First-principles data

With HSE06 hybrid DFT, we obtain for the V_H defect in C15H18N2O2S (No. 2) a donor level (+/0) above Ev of 1.20 eV, a donor level (+/0) below Ec of 2.75 eV, an acceptor level (0/−) above Ev of 3.11 eV and an acceptor level (0/−) below Ec of 0.84 eV.
With r2SCAN with HSE06 band edges, we obtain for the Cl_O defect in tritin tetraoxide (No. 135) (Wyckoff site 8g, x = 0.33, y = 0.83, z = 0.25) (remark: further charges may be stable) a transition level (+/−) above Ev of 1.74 eV and a transition level (+/−) below Ec of 0.61 eV.